| Compound | Symmetry | Functional | Remark | Result | measured |
|---|---|---|---|---|---|
| Na3AgBr4 | Pm-3m, cubic | r²SCAN+rVV10 | - | mean Bader charge on sodium atoms 0.87 e; mean Bader charge on silver atoms 0.52 e; mean Bader charge on bromine atoms -0.78 e | - |
| BaGe2 | P4_332, cubic | hybrid DFT (HSE06) | - | calculated energy band gap 0.46 eV | BaGe2 (orthorhombic, Pnma): band gap 1.0 eV |
| ScHf2N2 | Immm, orthorhombic | DFT (r2SCAN) | - | Sc 3d partial density of states at the Fermi level per eV per Sc atom 0.65; Hf 5d partial density of states at the Fermi level per eV per Hf atom 0.68; N 2p partial density of states at the Fermi level per eV per N atom 0.085 | - |
| Ag5In2Ga2 | C2/m, monoclinic | DFT (r2SCAN) | - | worst-axis ρ0λ 14.5 ×10⁻¹⁶ Ω m² | - |
| CaAgVO4 | Pnma | r²SCAN shifted to the HSE06 gap | - | photon energy at which the direct absorption coefficient reaches 1 μm⁻¹ 3.98 eV; calculated blueshift of the absorption onset from the bandgap 0.24 eV; photon energy at which the direct absorption coefficient reaches 10 μm⁻¹ 4.18 eV; α_direct at λ = 589 nm 0.00 per μm; theoretical maximum power conversion efficiency of a 0.5 μm thick solar cell from direct absorption 0.0 % | - |
| MnGeO | P1, triclinic | DFT (r2SCAN) | - | mean Bader charge on manganese atoms 1.29 e; mean Bader charge on germanium atoms 0.01 e; mean Bader charge on oxygen atoms -1.30 e | - |
| TiW | Fd-3m, cubic | DFT (r2SCAN) | - | density of states at the Fermi level 1.38 per eV per atom | - |
| Sc2Ir5GaB2 | P4/mbm, tetragonal | DFT (r2SCAN) | - | worst-axis ρ0λ 229 ×10⁻¹⁶ Ω m² | - |
| Sc6BiAs2Te3 | C2/m, monoclinic | DFT (r2SCAN) | - | mean Bader charge on scandium atoms 1.59 e; mean Bader charge on bismuth atoms -1.54 e; mean Bader charge on arsenic atoms -1.95 e; mean Bader charge on tellurium atoms -1.36 e | - |
| CaPd3F9 | Cc, monoclinic | DFT (r2SCAN) | - | hole effective mass at 22° from the normal to the ab plane 11 mₑ; hole effective mass along the b axis 17 mₑ; m*h (∥ [10−1]) 33 mₑ | - |
| Mn6AlSi | P4/mmm, tetragonal | DFT (r2SCAN) | - | formation enthalpy -0.19 eV per atom | - |
| Pb2TiF8 | C2/m, monoclinic | hybrid DFT (HSE06) | - | calculated smallest direct band-gap energy Eg,dir 4.65 eV; calculated band gap with SOC 4.62 eV; calculated minimum vertical band gap in the presence of SOC 4.62 eV | - |
| Zr4PN2S | P-6m2, hexagonal | DFT (r2SCAN) | - | mean Bader atomic volume of zirconium 12.8 Å3; mean Bader atomic volume of phosphorus 21.8 Å3; mean Bader atomic volume of nitrogen 13.1 Å3; mean Bader atomic volume of sulfur 21.3 Å3 | - |
| Cr6C3N | C2/m | DFT (r2SCAN) | - | elastic modulus c46 25.3 GPa | - |
| Rb5Pa3Te8 | R-3m | r²SCAN+rVV10 | - | occupied Te 5s band centre relative to the VBM -11.16 eV; Te 5p electron count per atom (filled states) 4.7; occupied Te 5p band centre relative to the VBM -2.75 eV | - |
| AuGe2 | Pnnm, orthorhombic | DFT (r2SCAN) | metallic, and in good metals electrons carry most of the heat | bulk modulus divided by modulus of rigidity 3.48; longitudinal acoustic velocity 3.50 km s⁻¹; S-wave velocity VS 1.59 km s⁻¹; mean sound speed 1.80 km s⁻¹; Debye temperature θD 198 K; κL,min 0.51 W/(m K) | - |